Calculated properties

When Cu2Ag5 (space group C2/m, monoclinic) is calculated with DFT-PBEsol, the minimum optical phonon frequency ω_min at the Γ point (imaginary modes negative) is 76.12 cm-1. When Si3Se4 (space group Pbam, orthorhombic) (uniaxial [010] strain of +0.8%) is calculated with DFT-r2SCAN, the minimum optical phonon frequency ω_min at the Γ point (imaginary modes negative) is 27.77 cm-1. When SrHfPdAs2 (space group I-4m2, tetragonal) is calculated with DFT-PBEsol, the minimum optical phonon frequency ω_min at the Γ point (imaginary modes negative) is 70.13 cm-1. When IrSF (space group P3m1) is calculated with r2SCAN+D3(BJ), the minimum optical phonon frequency ω_min at the Γ point (imaginary modes negative) is 246.8 cm-1. When Li2CdSiSe4 (space group I-4, tetragonal) (ε = -2.4% along [100], all other strain components zero) is calculated with DFT-r2SCAN, the minimum optical phonon frequency ω_min at the Γ point (imaginary modes negative) is 57.21 cm-1. We ran HSE12 on Ti3AlB (space group Pm-3m, cubic) and found that its minimum optical phonon frequency ω_min at the Γ point (imaginary modes negative) is 218.0 cm-1. We ran DFT-r2SCAN on Cs2Na2Mg4SbAs3 (space group I4mm, tetragonal) (-1.2% biaxial strain parallel to (001)) and found that its minimum optical phonon frequency ω_min at the Γ point (imaginary modes negative) is 51.43 cm-1, its mean high-frequency relative permittivity is 6.231 and its n_avg (long-wavelength limit, mean over directions) is 2.496. We ran r2SCAN+rVV10 on GeSb2Te4 (space group R3m, rhombohedral) and found that its minimum optical phonon frequency ω_min at the Γ point (imaginary modes negative) is 35.36 cm-1.